Q: What does detailed balance with unit sticking on r²SCAN+rVV10//rev-vdW-DF2 give for cyclo[CH(CH2CH3)CH2CH2CH2CH2CH2] adsorbed on Ru(0001) (remark: the same calculation in rev-vdW-DF2 missed its lab check on binding energies)?
A: The log10 k_des(200 °C) in s⁻¹ is 4.2, the log10 k_des(300 °C) in s⁻¹ is 6.4 and the log10 k_des(400 °C) in s⁻¹ is 7.9.